First-principles data

According to PET-OMat-S (machine-learned potential), Co2 Ge1 Zr1 in Immm has a maximum phonon frequency at Γ (simulation cell) of 236.3 cm⁻¹.

According to DFT (PBEsol), GaAlSSe2 in Cc (-1.5% biaxial strain in the (001) plane) (remark: without LO-TO splitting) has a highest optical phonon frequency at Γ of 474 cm⁻¹.

According to r2SCAN+D3(BJ)-ATM+SOC, Cl5 K2 Sc1 in P4/mmm has a cell volume per atom of 30 A^3/atom.

At the DD-r2SCANH level, La1 O6 Pb1 Sb1 in P312 (pressurized to 10 GPa) shows a calculated minimum vertical band gap of 5.143 eV.

At the HSE06 hybrid DFT level, Ta2NbAsN2 in Amm2 shows a calculated bandgap energy of 0.0 eV.

According to r2SCAN meta-GGA, Sc4Mn5RuSn2 in C2/m has a cell volume per atom of 18 A^3/atom.

At the sX-LDA level, L21 ZrPd2In shows a DOS near EF (about ±0.2 eV) of 0.617 states/eV per atom and an average Fermi velocity of 4.735 10⁵ m/s.

At the PET-OMAD-S (machine-learned potential) level, CaSn2Se3 in Immm shows a cell volume per atom of 26 A^3/atom.